Simulation summary

Q: What does r²SCAN give for AlAu₂AgSr (space group I-4m2, No. 119)?
A: The gold electric field gradient (Vzz) is -18.9 ×10²¹ V/m², the η of the EFG at Au is 0.45, the magnitude of the Au quadrupole coupling constant is 250 MHz and the position of the highest-frequency peak in the gold NQR spectrum is 129 MHz.

Q: What does r2SCAN+rVV10 give for AuSbTe (space group P21/c)?
A: The gold electric field gradient (Vzz) is 29.0 ×10²¹ V/m², the η of the EFG at Au is 0.44, the magnitude of the Au quadrupole coupling constant is 383 MHz and the position of the highest-frequency peak in the gold NQR spectrum is 198 MHz.

Q: What does r²SCAN give for Y5PtGa2 (space group Pbam)?
A: The platinum electric field gradient (Vzz) is 24.2 ×10²¹ V/m² and the η of the EFG at Pt is 0.75.

Task: estimate the r²SCAN result for SnZn₄Au₄ (space group I4/m, No. 87).
Answer: gold electric field gradient (Vzz) 5.06 ×10²¹ V/m², η of the EFG at Au 0.72, magnitude of the Au quadrupole coupling constant 66.9 MHz and position of the highest-frequency peak in the gold NQR spectrum 36.2 MHz

Q: What does r2SCAN+rVV10 give for HgH2SeBr2 (space group Cmc21)?
A: The mercury electric field gradient (Vzz) is -13.1 ×10²¹ V/m², the η of the EFG at Hg is 0.81, the magnitude of the Hg quadrupole coupling constant is 122 MHz and the position of the highest-frequency peak in the mercury NQR spectrum is 67.3 MHz.

Q: What does r²SCAN give for PtRu₂Sc₈ (space group Imm2, No. 44)?
A: The platinum electric field gradient (Vzz) is -16.8 ×10²¹ V/m² and the η of the EFG at Pt is 0.48.

Task: estimate the r²SCAN result for Zn₄AuCuNi₂ (space group R-3m, No. 166).
Answer: gold electric field gradient (Vzz) -0.56 ×10²¹ V/m²

Q: What does r²SCAN give for AuPd₃Ba₃ (space group C2/m, No. 12)?
A: The gold electric field gradient (Vzz) is 31.2 ×10²¹ V/m², the η of the EFG at Au is 0.13, the magnitude of the Au quadrupole coupling constant is 413 MHz and the position of the highest-frequency peak in the gold NQR spectrum is 207 MHz.

Q: What does r²SCAN give for PtAu3 (space group I4/mmm)?
A: The platinum electric field gradient (Vzz) is -0.67 ×10²¹ V/m² and the η of the EFG at Pt is 0.00.

Q: What does r²SCAN give for PtRh₂Mn (space group P4/mmm, No. 123)?
A: The platinum electric field gradient (Vzz) is -4.73 ×10²¹ V/m² and the η of the EFG at Pt is 0.55.

Q: What does r²SCAN give for Ni3Rh3Pt (space group R-3)?
A: The platinum electric field gradient (Vzz) is -3.08 ×10²¹ V/m² and the η of the EFG at Pt is 0.00.

Task: estimate the r²SCAN result for AlLa₂Si (space group Amm2, No. 38).
Answer: aluminum electric field gradient (Vzz) 1.31 ×10²¹ V/m², η of the EFG at Al 0.49, magnitude of the Al quadrupole coupling constant 4.64 MHz, position of the highest-frequency peak in the aluminum NQR spectrum 1.34 MHz, silicon electric field gradient (Vzz) -1.13 ×10²¹ V/m² and η of the EFG at Si 0.79

Task: estimate the r²SCAN result for Co3Ir (space group Pmmn).
Answer: iridium electric field gradient (Vzz) 0.74 ×10²¹ V/m², η of the EFG at Ir 0.90, magnitude of the Ir quadrupole coupling constant 14.5 MHz and position of the highest-frequency peak in the iridium NQR spectrum 8.19 MHz

Task: estimate the r²SCAN result for OsKF₆ (space group R-3, No. 148).
Answer: osmium electric field gradient (Vzz) -3.29 ×10²¹ V/m² and η of the EFG at Os 0.00

Task: estimate the r²SCAN result for Zr3Ir2CuZnAl2 (space group Amm2).
Answer: iridium electric field gradient (Vzz) 42.4 ×10²¹ V/m², η of the EFG at Ir 0.07, magnitude of the Ir quadrupole coupling constant 837 MHz and position of the highest-frequency peak in the iridium NQR spectrum 419 MHz

Task: estimate the r²SCAN result for OsNd₂NaO₆ (space group P2₁/c, No. 14).
Answer: osmium electric field gradient (Vzz) 4.15 ×10²¹ V/m² and η of the EFG at Os 0.19

Q: What does r²SCAN give for IrRuBaB₂ (space group I-4m2, No. 119)?
A: The iridium electric field gradient (Vzz) is 41.6 ×10²¹ V/m², the η of the EFG at Ir is 0.00, the magnitude of the Ir quadrupole coupling constant is 822 MHz and the position of the highest-frequency peak in the iridium NQR spectrum is 411 MHz.

Q: What does r²SCAN give for SnPt₅Si (space group P4/mmm, No. 123)?
A: The silicon electric field gradient (Vzz) is 0.47 ×10²¹ V/m².

Q: What does r²SCAN give for Zn₁₁AuLa (space group C2/m, No. 12)?
A: The gold electric field gradient (Vzz) is -4.32 ×10²¹ V/m² and the η of the EFG at Au is 0.99.

Q: What does r²SCAN give for AuRb₂F₆ (space group C2/m, No. 12)?
A: The gold electric field gradient (Vzz) is -25.8 ×10²¹ V/m² and the η of the EFG at Au is 0.08.

Task: estimate the r²SCAN result for CuIrCa (space group Imma, No. 74).
Answer: iridium electric field gradient (Vzz) -20.4 ×10²¹ V/m² and η of the EFG at Ir 0.04

Task: estimate the r²SCAN result for CuIr₂Ni (space group P4mm, No. 99).
Answer: nickel electric field gradient (Vzz) 0.43 ×10²¹ V/m², magnitude of the Ni quadrupole coupling constant 1.68 MHz and position of the highest-frequency peak in the nickel NQR spectrum 0.838 MHz

Q: What does r²SCAN give for IrNiYb (space group Imma, No. 74)?
A: The iridium electric field gradient (Vzz) is -23.0 ×10²¹ V/m² and the η of the EFG at Ir is 0.24.

Task: estimate the r²SCAN result for Au₂Pt₃Pd₄ (space group C2/m, No. 12).
Answer: gold electric field gradient (Vzz) -2.25 ×10²¹ V/m², η of the EFG at Au 0.85, magnitude of the Au quadrupole coupling constant 29.8 MHz and position of the highest-frequency peak in the gold NQR spectrum 16.6 MHz